r2SCAN predicts that Nb<sub>5</sub>Rh<sub>6</sub>Ga (space group Immm, no. 71) has a Nb 4d PDOS at E<sub>F</sub> (states/eV/Nb atom) of 0.64, a Rh 4d PDOS at E<sub>F</sub> (states/eV/Rh atom) of 0.33, a Ga 4s PDOS at E<sub>F</sub> (states/eV/Ga atom) of 0.030 and a Ga 4p PDOS at E<sub>F</sub> (states/eV/Ga atom) of 0.17.
r2SCAN predicts that Mg3ZrCo8 (space group R3m) has a Co–Co nearest-neighbor distance of 2.41 Å, a d<sub>NN</sub>(Mg–Co) of 2.78 Å and a d<sub>NN</sub>(Zr–Co) of 2.84 Å.
r2SCAN gives SmP5O14 (space group P21/c) an average QTAIM atomic volume of Sm of 15.0 Å^3, an average QTAIM atomic volume of P of 2.9 Å^3 and an average QTAIM atomic volume of O of 15.9 Å^3.
r2SCAN predicts that Ca<sub>2</sub>MgIr<sub>4</sub>Ge<sub>3</sub> (space group P-4m2, no. 115) has an Ir 5d electron count per atom (filled states) of 8.3, an occupied Ir 5d band center relative to the Fermi level of -2.78 eV, a Ge 4s electron count per atom (filled states) of 1.5, an occupied Ge 4s band center relative to the Fermi level of -9.56 eV, a Ge 4p electron count per atom (filled states) of 3.1 and an occupied Ge 4p band center relative to the Fermi level of -4.09 eV.
r²SCAN+rVV10 predicts that LiNpCl5 (space group C2/c) has a formation energy of -2.13 eV per atom.
HSE06 predicts that K<sub>2</sub>PdF<sub>5</sub> (space group P4/mmm, no. 123) has a computed E<sub>g</sub> of 2.80 eV.
r2SCAN gives Hf<sub>3</sub>CoRu<sub>2</sub> (space group P4/mmm, no. 123) a size of the spin moment per cobalt atom with spin-orbit interaction included of 1.49 Bohr magnetons and a net spin moment μ<sub>S</sub> from a spin-orbit calculation of 1.15 μB per formula unit.
r2SCAN predicts that BaPo(BO<sub>3</sub>)<sub>2</sub> (space group R-3, no. 148) has a ΔE(VB1–VB2) of 0.78 eV.